When ordered GeS<sub>0.25</sub>Se<sub>0.75</sub> in Pm (under uniaxial strain of -1% in the [010] direction) is calculated with DFT-LDA (remark: doubtful: it relaxed to a cell whose proportions differ from the given one's by over 8%), the electron band mass is 0.18 mₑ.